Simulation summary

When anatase-type TiO2 containing 1 oxygen vacancy and 1 Ti-site Sr for every 8 formula units (most stable configuration found, fully relaxed cell, P1 symmetry, ideal anatase axes with a ≤ b) is calculated with GGA-PBEsol (remark: not checked against measurements; the anatase cell is probably only metastable; the anatase cell is partly reconstructed; includes local shifts around the defects), the site-averaged Ti polar displacement δa is 0.088 Å, the mean Ti polar displacement along the b axis is 0.097 Å, the c component of the average Ti polar displacement is 0.163 Å and the polarization P from ionic displacements and formal charges is 31.7 μC cm⁻². We ran DFT-LDA on rutile-type TiO2 with 2 substitutional Y on the Ti sublattice and 2 interstitial Li per 8-formula-unit cell (energetically most favorable arrangement found, stress-free (C2), referred to the ideal rutile cell with a ≤ b) (remark: not checked against measurements; functionals disagree on how polar it is; undoped rutile TiO2 comes out much too soft; includes local shifts around the defects) and found that its site-averaged Ti polar displacement δa is 0.000 Å, its mean Ti polar displacement along the b axis is 0.000 Å and its c component of the average Ti polar displacement is 0.040 Å. When Ruddlesden-Popper Sr2TiO4 with 1 K for Sr and 1 Ta for Ti in 4 formula units (lowest arrangement found, stress-free, space group Pmm2, the ideal Ruddlesden-Popper cell's axes a ≤ b) is calculated with DFT-LDA (remark: not checked against measurements; includes local shifts around the defects), the site-averaged Ti polar displacement δa is 0.000 Å, the mean Ti polar displacement along the b axis is 0.000 Å, the c component of the average Ti polar displacement is 0.028 Å and the polarization P from ionic displacements and formal charges is 2.7 μC cm⁻². When Mg-substituted rutile TiO2 (8-f.u. supercell, 1 Mg_Ti, 1 oxygen vacancy) (lowest-energy configuration found, (110) film epitaxially strained to SnO2, space group P1, axes of the ideal rutile cell with a ≤ b) is calculated with DFT-LDA (remark: not checked against measurements; for one orientation of the dopants; undoped rutile TiO2 comes out much too soft; includes local shifts around the defects), the site-averaged Ti polar displacement δa is 0.083 Å, the mean Ti polar displacement along the b axis is 0.093 Å and the c component of the average Ti polar displacement is 0.033 Å. When the rutile polymorph of TiO2 ((100) film at +3% biaxial strain, space group Pnn2, the ideal rutile cell's axes) is calculated with r²SCAN+rVV10 (remark: not checked against measurements; undoped rutile TiO2 comes out much too soft), the site-averaged Ti polar displacement δa is 0.000 Å, the mean Ti polar displacement along the b axis is 0.000 Å and the c component of the average Ti polar displacement is 0.126 Å. When yttrium- and antimony-doped TiO2 anatase (1 Y and 1 Sb in place of titanium in 8 formula units) (most stable configuration found, fully relaxed cell, P1 symmetry, ideal anatase axes with a ≤ b) is calculated with GGA-PBEsol (remark: not checked against measurements; functionals disagree on whether it's polar; includes local shifts around the defects), the site-averaged Ti polar displacement δa is 0.006 Å, the mean Ti polar displacement along the b axis is 0.017 Å and the c component of the average Ti polar displacement is 0.065 Å. When perovskite CaTiO3:Mg (1 Mg_Ca per 8 f.u.) (stress-free, space group Pm, pseudocubic axes a ≤ b ≤ c) is calculated with DFT-LDA (remark: not checked against measurements; includes local shifts around the defects), the site-averaged Ti polar displacement δa is 0.001 Å, the mean Ti polar displacement along the b axis is 0.000 Å and the c component of the average Ti polar displacement is 0.049 Å. When rutile-type TiO2 with 6 Ge substituted for Ti per 8 formula units (1 SQS, σij = 0, SG Imm2, ideal rutile axes, a ≤ b) is calculated with GGA-PBEsol (remark: not checked against measurements; undoped rutile TiO2 comes out much too soft; includes local shifts around the defects), the site-averaged Ti polar displacement δa is 0.000 Å, the mean Ti polar displacement along the b axis is 0.000 Å, the c component of the average Ti polar displacement is 0.003 Å and the polarization P from ionic displacements and formal charges is 0.7 μC cm⁻². We ran GGA-PBEsol on the 8-formula-unit perovskite BaTiO3 cell containing 1 Sc and 1 Ta in place of Ti atoms (most stable configuration found, fully relaxed, monoclinic Cm, pseudocubic a ≤ b ≤ c) (remark: not checked against measurements; includes local shifts around the defects) and found that its site-averaged Ti polar displacement δa is 0.070 Å, its mean Ti polar displacement along the b axis is 0.070 Å and its c component of the average Ti polar displacement is 0.146 Å. We ran r²SCAN+rVV10 on perovskite-phase SrTiO3 with Na occupying 1 of the Sr sites and F occupying 1 of the O sites in 4 formula units (most stable configuration found, fully relaxed, monoclinic Cm, pseudocubic a ≤ b ≤ c) (remark: not checked against measurements; omits the quantum motion that keeps real SrTiO3 non-polar; includes local shifts around the defects) and found that its site-averaged Ti polar displacement δa is 0.081 Å, its mean Ti polar displacement along the b axis is 0.000 Å and its c component of the average Ti polar displacement is 0.092 Å. We ran GGA-PBEsol on perovskite-phase CaTiO3 with La occupying 3 of the Ca sites and Al occupying 3 of the Ti sites in 8 formula units (stress-free P1 structure, one SQS configuration, axes of the pseudocubic cell with a ≤ b ≤ c) (remark: not checked against measurements; the perovskite cell's tilts and polarity may come from its cation order; includes local shifts around the defects) and found that its site-averaged Ti polar displacement δa is 0.000 Å, its mean Ti polar displacement along the b axis is 0.029 Å and its c component of the average Ti polar displacement is 0.044 Å. We ran DFT-LDA on (Gd, F) co-doped anatase TiO2 (1 Gd_Ti + 1 F_O in 8 f.u.) (minimum-energy configuration among those tried, stress σ = 0, SG Cm, ideal anatase axes a ≤ b) (remark: not checked against measurements; includes local shifts around the defects) and found that its site-averaged Ti polar displacement δa is 0.021 Å, its mean Ti polar displacement along the b axis is 0.000 Å and its c component of the average Ti polar displacement is 0.059 Å. When rutile TiO2 with 2 La for Ti and 1 O vacancy in 8 formula units (lowest arrangement found, (001) film at -2% biaxial strain, space group P1, the ideal rutile cell's axes a ≤ b) is calculated with GGA-PBEsol (remark: not checked against measurements; the rutile cell is partly reconstructed; undoped rutile TiO2 comes out much too soft; includes local shifts around the defects), the site-averaged Ti polar displacement δa is 0.032 Å, the mean Ti polar displacement along the b axis is 0.014 Å, the c component of the average Ti polar displacement is 0.054 Å and the polarization P from ionic displacements and formal charges is 8.9 μC cm⁻². We ran r²SCAN+rVV10 on perovskite SrTiO3:Ba (4 Ba_Sr per 8 f.u.) (one quasi-random cell, (001) film at -2% biaxial strain, space group P42mc, pseudocubic axes a ≤ b) (remark: not checked against measurements; for one orientation of the dopants; omits the quantum motion that keeps real SrTiO3 non-polar; includes local shifts around the defects) and found that its site-averaged Ti polar displacement δa is 0.000 Å, its mean Ti polar displacement along the b axis is 0.000 Å and its c component of the average Ti polar displacement is 0.177 Å. When TiO2:P,N (rutile, 1 P_Ti + 1 N_O in 8 f.u.) (energetically most favorable arrangement found, stress-free (P1), referred to the ideal rutile cell with a ≤ b) is calculated with GGA-PBEsol (remark: not checked against measurements; undoped rutile TiO2 comes out much too soft; includes local shifts around the defects), the site-averaged Ti polar displacement δa is 0.005 Å, the mean Ti polar displacement along the b axis is 0.018 Å and the c component of the average Ti polar displacement is 0.021 Å. When SrTiO3 in its perovskite form ((110) film at +1% biaxial strain, space group Cc, pseudocubic axes a ≤ b) is calculated with DFT-LDA (remark: not checked against measurements; omits the quantum motion that keeps real SrTiO3 non-polar), the site-averaged Ti polar displacement δa is 0.020 Å, the mean Ti polar displacement along the b axis is 0.020 Å and the c component of the average Ti polar displacement is 0.052 Å. We ran GGA-PBEsol on TiO2:Al,F (rutile, 2 Al_Ti + 2 F_O in 8 f.u.) (most stable ordering identified (Cm), optimized at zero stress, undistorted rutile axes labeled so that a ≤ b) (remark: not checked against measurements; undoped rutile TiO2 comes out much too soft; includes local shifts around the defects) and found that its site-averaged Ti polar displacement δa is 0.004 Å, its mean Ti polar displacement along the b axis is 0.004 Å, its c component of the average Ti polar displacement is 0.041 Å and its polarization P from ionic displacements and formal charges is 5.7 μC cm⁻². When Al-substituted rutile TiO2 (8-f.u. supercell, 2 Al_Ti, 1 oxygen vacancy) (lowest-energy configuration found, (100) film under +1% biaxial strain, space group P1, ideal rutile axes) is calculated with r²SCAN+rVV10 (remark: not checked against measurements; undoped rutile TiO2 comes out much too soft; includes local shifts around the defects), the site-averaged Ti polar displacement δa is 0.039 Å, the mean Ti polar displacement along the b axis is 0.042 Å, the c component of the average Ti polar displacement is 0.048 Å and the polarization P from ionic displacements and formal charges is 13.3 μC cm⁻². We ran DFT-LDA on rutile-type TiO2 with 1 S substituted for O per 8 formula units (stress-free, space group Cm, the ideal rutile cell's axes a ≤ b) (remark: not checked against measurements; undoped rutile TiO2 comes out much too soft; includes local shifts around the defects) and found that its site-averaged Ti polar displacement δa is 0.094 Å, its mean Ti polar displacement along the b axis is 0.072 Å and its c component of the average Ti polar displacement is 0.000 Å. When rutile TiO2 with 2 Sc for Ti and 2 interstitial Li in 8 formula units (lowest arrangement found, stress-free, space group C2, the ideal rutile cell's axes a ≤ b) is calculated with r²SCAN+rVV10 (remark: not checked against measurements; undoped rutile TiO2 comes out much too soft; includes local shifts around the defects), the site-averaged Ti polar displacement δa is 0.000 Å, the mean Ti polar displacement along the b axis is 0.000 Å and the c component of the average Ti polar displacement is 0.053 Å. We ran DFT-LDA on perovskite SrTiO3 with 3 Ba for Sr in 4 formula units (lowest arrangement found, (001) film at -3% biaxial strain, space group P4mm, pseudocubic axes a ≤ b) (remark: not checked against measurements; for one orientation of the dopants; omits the quantum motion that keeps real SrTiO3 non-polar; includes local shifts around the defects) and found that its site-averaged Ti polar displacement δa is 0.000 Å, its mean Ti polar displacement along the b axis is 0.000 Å and its c component of the average Ti polar displacement is 0.201 Å. When the rutile polymorph of TiO2 (coherent (100) epilayer on WO2 substrate, SG C2, ideal rutile crystal axes) is calculated with GGA-PBEsol (remark: not checked against measurements; undoped rutile TiO2 comes out much too soft), the site-averaged Ti polar displacement δa is 0.000 Å, the mean Ti polar displacement along the b axis is 0.000 Å, the c component of the average Ti polar displacement is 0.002 Å and the polarization P from ionic displacements and formal charges is 0.4 μC cm⁻². We ran r²SCAN+rVV10 on perovskite BaTiO3 with 1 Si for Ti in 8 formula units (stress-free, space group Cm, pseudocubic axes a ≤ b ≤ c) (remark: not checked against measurements; functionals give different space groups; includes local shifts around the defects) and found that its site-averaged Ti polar displacement δa is 0.059 Å, its mean Ti polar displacement along the b axis is 0.059 Å and its c component of the average Ti polar displacement is 0.175 Å. When (Dy, F) co-doped anatase TiO2 (1 Dy_Ti + 1 F_O in 8 f.u.) (minimum-energy configuration among those tried, stress σ = 0, SG Cm, ideal anatase axes a ≤ b) is calculated with r²SCAN+rVV10 (remark: not checked against measurements; the anatase cell is probably only metastable; includes local shifts around the defects), the site-averaged Ti polar displacement δa is 0.012 Å, the mean Ti polar displacement along the b axis is 0.000 Å and the c component of the average Ti polar displacement is 0.054 Å.